First-principles data

Within PBEsol, monoclinic RbBe2F5 (C2) ([001]–[010] shear strain: +6.75%) is found to have a strain energy of 2.439 meV/atom and a shear stress of 0.825 GPa.

Within OFR2, tetragonal HfTiMnCo (P4mm) is found to have a mean density of states in a window of roughly ±0.2 eV centred on E_F of 0.494 states/eV per atom and a mean carrier speed at the Fermi energy of 2.979 10⁵ m/s.

trigonal Al3As2Sb (P3m1) was studied in PBEsol, where its average volume per atom equals 25.0 Å3/atom.

Within PET-MAD-S 1.6 (machine-learned potential), LiBeZrAu (F-43m) is found to have an enthalpy of formation of -0.23 eV atom⁻¹.

Within r²SCAN, Ga3AlPAs3 (Pmm2) (+1% biaxial strain in the (001) plane) is found to have a strain energy of 1.750 meV/atom and an average in-plane stress (σ_xx + σ_yy)/2 (tensile > 0) of 1.250 GPa.

Within r²SCAN, tetragonal FeCuZn6 (P4/mmm) (remark: not the ground state) is found to have a mean density of states in a window of roughly ±0.2 eV centred on E_F of 0.345 states/eV per atom, a spin polarisation in the vicinity of the Fermi level of -38.91 % and a max. atomic spin moment m_s of 2.532 Bohr magnetons.

Within PET-MAD-S 1.6+D3(BJ) (machine-learned potential), triclinic CdAlGaSe3Te (P1) (under biaxial strain of +3% in the (100) plane) is found to have a strain energy of 10.22 meV/atom and an average in-plane stress (σ_xx + σ_yy)/2 (tensile > 0) of 1.943 GPa.

orthorhombic yttrium indate (YInO3) (Pnma) (under biaxial strain of +0.8% in the (010) plane) was studied in r2SCAN+D3(BJ), where its minimum optical phonon frequency ω_min at the Γ point (imaginary modes negative) equals 11.88 1/cm, its ⟨ε_∞⟩ equals 4.232 and its static refractive index n(0) averaged over directions equals 2.057.